Computed values

crystal & system & method & remark & initial-state chemical shift of the Zn 1s binding energy from its mean in the defect-free film [eV] & Zn 1s BE shift (initial state only, same atom, defective minus pristine) [eV] \\
\hline
amorphous In-Zn-O with In:Zn = 1:3 & Zn atom (bonded to 4 O; 3.77 Å from the defect) at an O vacancy with one H 3.0 Å away (charge -1; as H on metal; the missing O was bonded to 1 In and 3 Zn; the metals nearest to the vacant site are Zn at 1.4 Å, Zn at 1.5 Å, In at 2.1 Å, Zn at 2.5 Å and Zn at 3.2 Å) & r2SCAN & not checked against measurements; a learned potential made the glass; it may ionize in a larger cell; metals trap two of the electrons, and in HSE06 such forms are almost never as stable as charge +1; without the cell's charged background, about 0.2 eV higher per unit of positive charge; with the core hole its sign may differ & -0.42 & -0.10 \\
amorphous In-Zn-O with In:Zn = 1:5 & Zn atom (bonded to 4 O; 2.39 Å from the defect) at an O vacancy (charge +2; the missing O was bonded to 4 Zn; nearest metals Zn at 1.7 Å, Zn at 2.4 Å, Zn at 2.7 Å, Zn at 2.9 Å and In at 3.1 Å) & r2SCAN & not checked against measurements; a learned potential made the glass; includes a lasting rearrangement of the glass; without the cell's charged background, about 0.2 eV higher per unit of positive charge; with the core hole its sign may differ & 0.12 & 0.05 \\
amorphous In-Zn-O with In:Zn = 1:2 & Zn atom (bonded to 4 O; 3.27 Å from the defect) at interstitial H (charge -1; as a hydroxyl; nearest metals Zn at 2.2 Å, Zn at 2.2 Å, Zn at 2.6 Å, In at 2.7 Å and In at 2.9 Å) & r2SCAN & not checked against measurements; a learned potential made the glass; it may ionize in a larger cell; metals trap two of the electrons, and in HSE06 such forms are almost never as stable as charge +1; without the cell's charged background, about 0.2 eV higher per unit of positive charge; with the core hole its sign may differ & -0.03 & -0.04 \\
a-InGaZnO (In:Ga:Zn = 1:3:6) & Zn atom (bonded to 4 O; 2.43 Å from the defect) at an O vacancy (charge +2; the missing O was bonded to 1 Ga and 2 Zn; nearest metals Zn at 2.3 Å, Zn at 2.4 Å, Zn at 2.9 Å, Ga at 3.0 Å and Ga at 3.1 Å) & r2SCAN & not checked against measurements; a learned potential made the glass; includes a lasting rearrangement of the glass; without the cell's charged background, about 0.2 eV higher per unit of positive charge; with the core hole its sign may differ & 0.57 & 0.12 \\